Crystal & System & Method & Remark & Isotropic part of the C-13 hyperfine tensor on the atom with the most spin, charge state 0 [MHz] \\
\hline
polar-face SiO2/4H-SiC structure with one Si atom near the interface replaced by Al & 0.6 Å into the 4H-SiC from interface 1, the Si face, (0001), of 4H-SiC against SiO2, at a site bonded to 3 C + 1 O & HSE06 & one site in one model; this method missed its lab check & 28.2 \\